{"compound": "BiSbTe2Se", "system": "neutral Se-on-Te antisite (site 1 of 4) in a sheet, 20-atom cell", "method": "PBE0@PBE", "remark": "doubtful", "electron affinity χ [eV]": 4.33}
{"compound": "Mg3BN3", "space_group": "P4/mmm", "system": "(110) surface, 4.4 Å film", "method": "BLYP", "electron affinity χ [eV]": 2.88}